Calculations on Si2H6 adsorbed on the Cp-precovered, Co/Si-terminated CoSi(100) surface (1.9 Cp/nm²) (lateral cell area: 1.56 nm²) with rev-vdW-DF2 (remark: it may split as it lands) yield a closest Si(ads)–Co(surf) contact of 2.27 Å, a shortest adsorbate-surface Si-Si bond length of 2.51 Å, a closest H(ads)–Co(surf) contact of 1.53 Å, a longest Si–H bond in the adsorbed species of 1.80 Å and a Si-Si bond length of the adsorbed species of 2.53 Å.